| Formula | Space group | measured | Method | Remark | Formation energy [eV per atom] |
|---|---|---|---|---|---|
| Y4P2O3 | P-6m2 | - | PBE | - | -2.4 |
| TaNb3As2P2 | Cm, no. 8 | - | r2SCAN | - | -0.9 |
| FeRhPdAl | Pmmm, no. 47 | - | r2SCAN | not the ground state; doubtful: it includes the strain energy of another functional's geometry | -0.6 |
| Mg5CuO6 | Cm, no. 8 | - | SevenNet-0 (machine-learned potential) | - | -2.3 |
| LiAu | R-3m, no. 166 | - | SCAN | doubtful: it includes the strain energy of another functional's geometry | -0.5 |
| WTaS2Se2 | P3m1, no. 156 | - | TPSS | doubtful: it includes the strain energy of another functional's geometry | -0.8 |
| YPd4B | P6/mmm | - | PET-OMat-S (machine-learned potential) | - | -0.6 |
| WMoSe2Te2 | P-6m2, no. 187 | - | PBE+D3(BJ) | - | -0.4 |
| Au3Ag2Cu2Sn2 | P3m1, no. 156 | - | revPBE | doubtful: it includes the strain energy of another functional's geometry | 0.0 |
| B6As | R-3m | - | r2SCAN | - | -0.2 |
| SiCO4 | P2 | - | PBE | doubtful: it includes the strain energy of another functional's geometry | -1.8 |
| PdS2 | P-3m1 | PdS2 (Pbca): formation enthalpy = -19.4 kcal/mol (298 K) | PBE+D3(BJ) | - | -0.3 |
| Ga5AlN4P2 | Cm | - | LAK | doubtful: it includes the strain energy of another functional's geometry | -0.5 |
| Al3P2As | Cm, no. 8 | - | optB86b-vdW | doubtful: it includes the strain energy of another functional's geometry | -0.6 |
| SnSi2CGe2 | I-4m2 | - | AM05 | doubtful: it includes the strain energy of another functional's geometry | 0.4 |
| Mg2Cd2SeTe3 | Pmmm, no. 47 | - | PET-OMat-S (machine-learned potential) | - | -0.6 |
| W3Mo | Pm-3m, no. 221 | - | LDA | - | 0.5 |
| NaPtFeO3 | Fddd, no. 70 | - | PBE+U | - | -1.1 |
| YSc2InN4 | I4/mmm | - | r²SCAN+SOC | doubtful: it includes the strain energy of another functional's geometry | -1.5 |
| HfZrVTe6 | P3m1, no. 156 | - | PBE+D3(BJ) | - | -0.7 |
| Pt2SSe | P-6m2, no. 187 | - | MACE-MPA-0 (machine-learned potential) | - | 0.1 |
| Ag2YInTe4 | I-4, no. 82 | - | revPBE | - | -0.6 |
| ZrPtS4 | P2/m, no. 10 | - | PET-OMAD-S (machine-learned potential) | doubtful: it includes the strain energy of another functional's geometry | -0.9 |
| HfZrAs2P2 | Pm, no. 6 | - | PBE | - | -0.9 |
| TlBiTeSe | P4/mmm, no. 123 | - | SevenNet-l3i5 (machine-learned potential) | - | -0.2 |
| NaLiS2 | P3m1, no. 156 | - | PBE | - | -0.9 |
| InVP2Br2 | Pm | - | LDA | doubtful: it includes the strain energy of another functional's geometry | -0.4 |
| TaWO4 | Cmmm | - | revPBE | - | -2.1 |
| SiC | P-6m2 | SiC (phase not stated): formation enthalpy = -15.2 kcal/mol | PBE | doubtful: it includes the strain energy of another functional's geometry | 1.0 |
| Au5Sb | R32, no. 155 | - | PBE+D3(BJ) | doubtful: it includes the strain energy of another functional's geometry | 0.0 |
| PtAuCd2Ge2 | R-3m, no. 166 | - | PBE | - | -0.2 |
| B2AsSb | P-4m2, no. 115 | - | PBE+D4 | - | 0.2 |